compound & space group & case & theory & remark & result \\
\hline
the gas-phase dissociation SnMe(OH)2 → Sn(OH)2 + CH3 & - & - & ωB97M-V//ωB97X-D3(BJ) & not checked against measurements & BDE(0 K) 0.79 eV \\
alpha-quartz SiO$_2$ & P3$_2$21, no. 154 & Hf–O complex (Hf$_{\mathrm{Si}}$–O$_{\mathrm{i}}$), charge -1, spin 1/2, about C1 symmetry, nucleus: O with 1 Si at 1.68 Å and 1 Hf at 2.05 Å, part of the defect, 2.05 Å from the atom with the most spin & HSE06 & - & a$_{iso}$(¹⁷O) -23.3 MHz; electron–nuclear dipolar coupling constant T for ¹⁷O (A∥ = A$_{iso}$ + 2T) -74.7 MHz; oxygen-17 quadrupole coupling constant (QCC) -5.16 MHz; nuclear quadrupole coupling asymmetry η 0.56; N↑ − N↓ in the atom's Voronoi cell 0.437 electrons; site-projected net spin of s character (PAW sphere) 0.006 electrons \\